Calculations on Tl<sub>2</sub>Cu<sub>2</sub>HfS<sub>4</sub> (C2/m) with PET-MAD-S 1.6 (machine-learned potential) yield an energy of formation of -0.91 eV per atom.
With PET-MAD-S 1.6 (machine-learned potential), we obtain for ScPt<sub>3</sub>Al<sub>2</sub> (P6<sub>3</sub>/mmc) (remark: without LO-TO splitting) a top optical phonon of 332 cm⁻¹.